| crystal | symmetry | method | result |
|---|---|---|---|
| cesium rubidium cadmium chloride (CsRb<sub>2</sub>Cd<sub>2</sub>Cl<sub>7</sub>) | I4/mmm | r2SCAN+rVV10 | Rb NQCC (absolute value) 5.74 MHz; maximum rubidium nuclear quadrupole resonance (NQR) frequency 2.87 MHz; electric field gradient V<sub>zz</sub> at Cd -2.29 ×10²¹ V/m²; Cd quadrupolar asymmetry parameter η<sub>Q</sub> 0.00 |
| Cs2InTiCl6 | Immm | r2SCAN+U+rVV10 | mean Bader charge on cesium atoms 0.89 e; mean Bader charge on indium atoms 0.85 e; mean Bader charge on titanium atoms 1.90 e; mean Bader charge on chlorine atoms -0.76 e |
| intermetallic Y<sub>3</sub>Ni<sub>3</sub>Ga | Cmcm | r2SCAN meta-GGA | per-atom electron population of the occupied Y(4d) states 2.1; occupied Y 4d band center relative to the Fermi level -2.07 eV; per-atom electron population of the occupied Ni(3d) states 8.9; occupied Ni 3d band center relative to the Fermi level -1.96 eV; per-atom electron population of the occupied Ga(4s) states 1.2; occupied Ga 4s band center relative to the Fermi level -6.96 eV |
| iron rhodium germanide (Fe<sub>3</sub>Rh<sub>4</sub>Ge) | P4/mmm | r2SCAN meta-GGA | per-atom electron population of the occupied Fe(3d) states 6.4; occupied Fe 3d band center relative to the Fermi level -3.98 eV; per-atom electron population of the occupied Rh(4d) states 8.4; occupied Rh 4d band center relative to the Fermi level -3.16 eV; per-atom electron population of the occupied Ge(4s) states 1.4; occupied Ge 4s band center relative to the Fermi level -10.17 eV |
| Ag3NpI8 | R-3m | r2SCAN+rVV10 | occupied I 5p band center relative to the Fermi level -2.15 eV |
| neptunium americium oxide (Np<sub>2</sub>AmO<sub>6</sub>) | P-3m1 | HSE06 hybrid DFT | theoretical band gap E<sub>g</sub> 0.00 eV |
| CsHgAsO<sub>4</sub> | P2<sub>1</sub>/m | r2SCAN meta-GGA | hole effective mass along b 2.0 m_e; effective hole mass along a direction 5° from the a axis 31 m_e |
| potassium bismuth chromium selenide (K<sub>3</sub>Bi<sub>2</sub>CrSe<sub>6</sub>) | C2/m | r2SCAN+rVV10 | effective mass m<sub>n</sub>* for electrons 2° away from the a axis 1.7 m_e; effective electron mass in the b direction 2.2 m_e; electron effective mass in a direction tilted 2 degrees from the perpendicular to the ab plane 19 m_e |